DFT results

compound & case & method & remark & ¹⁷O quadrupole coupling constant (C_Q) [MHz] \\
\hline
amorphous InGaZnO4 (a-InGaZnO4) & O atom (bonded to 3 In; 2.53 Å from the defect) at an O vacancy holding one H (charge +1; as H on metal; the missing O was bonded to 3 In and 1 Ga; nearest metals In at 1.9 Å, In at 2.1 Å, Ga at 2.4 Å, In at 2.4 Å and Ga at 3.3 Å) & HSE06 on r²SCAN geometries & such values missed their lab check; a learned potential made the glass; includes a lasting rearrangement of the glass & 6.08 \\